Simulation summary

| Formula | Symmetry | Case | Method | Remark | Result |
|---|---|---|---|---|---|
| ordered Ga0.75Al0.25Sb | C2221, orthorhombic | tin substitutional on antimony (next to 4 Ga), 1 of 16 replaced | r²SCAN | doubtful | substitution energy E_sub 0.75 eV |
| Zr2HfS6 | R-3, rhombohedral | free-standing 2D crystal, 2-layer | rVV10 | - | EA 5.39 eV |
| ordered SnS1.5Te0.5 | P3m1, trigonal | neutral tin interstitial, periodic cell with 24 atoms | SCAN | - | density of states N(E) averaged over approximately E_F ± 0.4 eV 0.305 states/eV per atom |
| RhTi5 | P4/mmm, tetragonal | - | DFT-LDA | - | density of states N(E) averaged over approximately E_F ± 0.4 eV 1.336 states/eV per atom |
| MoCs2OBr5 | I4mm, tetragonal | (100) surface, d_slab = 15.0 Å | r2SCAN+D3(BJ) | doubtful: it includes the strain energy of another functional's geometry | surface energy per unit area 0.16 J/m^2 |
| Ti2CO | I41/amd, tetragonal | - | GGA-PBEsol | - | V/N 9.7 A^3/atom |
| AlGe2Sb | I-42d, tetragonal | - | PET-OMat-S (machine-learned potential) | - | elastic stiffness constant C44 39.03 GPa; Γ-point frequency of the computational cell's topmost phonon branch 349.4 cm⁻¹; Poisson's ratio ν_H in the Hill approximation 0.237; empirically estimated Vickers hardness 4.775 GPa; longitudinal sound velocity v_l (polycrystalline) 4.528 km s⁻¹; transverse sound velocity v_t of the polycrystalline aggregate 2.658 km s⁻¹ |
| CuSbSe | P213, cubic | arsenic substitutional on antimony, 1 of 8 replaced | GGA-PBEsol | - | density of states N(E) averaged over approximately E_F ± 0.4 eV 0.450 states/eV per atom |
| Cu8Fe | I4/mmm, tetragonal | (110) surface, d_slab = 10.7 Å | HSE | not the ground state | vacuum work function 4.30 eV |
| ZnPd3Y2Si4 | P-4m2, tetragonal | cobalt substitutional on palladium (4-fold site), 1 of 12 replaced | GGA-PBEsol | - | substitution energy E_sub 0.82 eV |
| SnGa2Te | I-42d, tetragonal | - | HSEsol | - | calculated widest DOS gap near the Fermi level E_F 0.826 eV; calculated highest occupied to lowest unoccupied eigenvalue gap 0.826 eV |
| BiCu2F8 | C2/m, monoclinic | - | r2SCAN+D3(BJ) | - | density of states N(E) averaged over approximately E_F ± 0.4 eV 0.183 states/eV per atom; degree of spin polarisation around E_F -38.99 %; largest local magnetic moment (spin contribution) 0.937 μ_B |